Computed values

Task: estimate the r2SCAN result for an O atom (bonded to 4 Zn; 2.65 Å from the defect) at interstitial H (charge +1; as a hydroxyl; nearest metals Zn at 2.4 Å, Zn at 2.6 Å, Zn at 2.6 Å, Zn at 3.0 Å and Ga at 3.0 Å) in amorphous GaZnO_x (Ga/Zn = 1/5) (remark: not checked against measurements; a learned potential made the glass; without the cell's charged background, about 0.2 eV higher per unit of positive charge; with the core hole its sign may differ).
Answer: initial-state oxygen 1s core-electron binding energy minus its mean value in the film without defects 0.42 eV and defect-induced initial-state shift in the O 1s binding energy of the same atom 0.14 eV

Q: What does r2SCAN give for an O atom (bonded to 3 Ga; 2.83 Å from the defect) at interstitial H (charge +1; as a hydroxyl; nearest metals Ga at 2.4 Å, Zn at 2.5 Å, Ga at 2.7 Å, Ga at 2.8 Å and Zn at 2.8 Å) in amorphous Ga-Zn oxide (Ga:Zn = 2:1) (remark: not checked against measurements; a learned potential made the glass; without the cell's charged background, about 0.2 eV higher per unit of positive charge; with the core hole its sign may differ)?
A: The initial-state oxygen 1s core-electron binding energy minus its mean value in the film without defects is 0.42 eV and the defect-induced initial-state shift in the O 1s binding energy of the same atom is 0.12 eV.

Task: estimate the r2SCAN result for an O atom (of a hydroxyl; neighbours Zn at 2.07 Å (which has 5 O), In at 2.23 Å (6 O), In at 2.30 Å (6 O); H at 0.986 Å; 0.99 Å from the defect) at interstitial H (charge +1; as a hydroxyl; nearest metals In at 2.3 Å, Zn at 2.5 Å, In at 2.6 Å, Zn at 3.0 Å and In at 3.1 Å) in amorphous phase of In-Ga-Zn-O with 2:1:3 cation stoichiometry (remark: not checked against measurements; a learned potential made the glass; without the cell's charged background, about 0.2 eV higher per unit of positive charge; with the core hole its sign may differ).
Answer: initial-state oxygen 1s core-electron binding energy minus its mean value in the film without defects 0.40 eV and defect-induced initial-state shift in the O 1s binding energy of the same atom 0.64 eV

Task: estimate the r2SCAN result for an O atom (bonded to 2 Ga and 2 Zn; to 1 Ga and 2 Zn without the defect; 3.56 Å from the defect) at interstitial H (charge +1; as a hydroxyl; nearest metals Zn at 2.4 Å, Zn at 2.5 Å, Zn at 2.6 Å, Zn at 2.8 Å and Zn at 2.9 Å) in amorphous phase of In-Ga-Zn-O with 1:3:6 cation stoichiometry (remark: not checked against measurements; a learned potential made the glass; includes a lasting rearrangement of the glass; without the cell's charged background, about 0.2 eV higher per unit of positive charge; with the core hole its sign may differ).
Answer: initial-state oxygen 1s core-electron binding energy minus its mean value in the film without defects 0.18 eV and defect-induced initial-state shift in the O 1s binding energy of the same atom 0.26 eV

Task: estimate the r2SCAN result for an O atom (bonded to 3 In and 1 Zn; 2.51 Å from the defect) at an O vacancy holding two H (charge +2; as one H on metal and a hydroxyl; the missing O was bonded to 2 In, 1 Ga and 1 Zn; nearest metals Ga at 1.8 Å, In at 2.2 Å, Zn at 2.5 Å, In at 2.5 Å and In at 3.6 Å) in amorphous phase of In-Ga-Zn-O with 2:3:1 cation stoichiometry (remark: not checked against measurements; a learned potential made the glass; without the cell's charged background, about 0.2 eV higher per unit of positive charge; with the core hole its sign may differ).
Answer: initial-state oxygen 1s core-electron binding energy minus its mean value in the film without defects -0.11 eV and defect-induced initial-state shift in the O 1s binding energy of the same atom 0.09 eV

Task: estimate the r2SCAN result for an O atom (bonded to 2 In, 1 Ga and 1 Zn; 2.92 Å from the defect) at an O vacancy holding one H (charge -1; as H on metal; the missing O was bonded to 2 In and 2 Zn; nearest metals Zn at 1.8 Å, Zn at 1.9 Å, In at 2.1 Å, In at 2.5 Å and Zn at 3.6 Å) in amorphous phase of In-Ga-Zn-O with 4:2:3 cation stoichiometry (remark: not checked against measurements; a learned potential made the glass; it may ionize in a larger cell; metals trap two of the electrons, and in HSE06 such forms are almost never as stable as charge +1; without the cell's charged background, about 0.2 eV higher per unit of positive charge; with the core hole its sign may differ).
Answer: initial-state oxygen 1s core-electron binding energy minus its mean value in the film without defects 0.26 eV and defect-induced initial-state shift in the O 1s binding energy of the same atom 0.18 eV

Q: What does r2SCAN give for an O atom (bonded to 4 Zn; 3.13 Å from the defect) at an O vacancy (charge 0; the missing O was bonded to 1 In, 1 Ga and 1 Zn; nearest metals Ga at 1.7 Å, Zn at 1.8 Å, In at 2.4 Å, Zn at 3.2 Å and In at 3.4 Å) in a-InGaZnO₄ (remark: not checked against measurements; a learned potential made the glass; with the core hole its sign may differ)?
A: The initial-state oxygen 1s core-electron binding energy minus its mean value in the film without defects is 0.29 eV and the defect-induced initial-state shift in the O 1s binding energy of the same atom is 0.10 eV.

Task: estimate the r2SCAN result for an O atom (bonded to 3 In; 3.95 Å from the defect) (the higher in shift of 2 such) at interstitial H (charge +1; as a hydroxyl; nearest metals In at 2.6 Å, In at 2.6 Å, In at 2.7 Å, In at 3.1 Å and In at 3.3 Å) in a-In₂O₃ (remark: not checked against measurements; a learned potential made the glass; without the cell's charged background, about 0.2 eV higher per unit of positive charge; with the core hole its sign may differ).
Answer: initial-state oxygen 1s core-electron binding energy minus its mean value in the film without defects 0.02 eV and defect-induced initial-state shift in the O 1s binding energy of the same atom -0.09 eV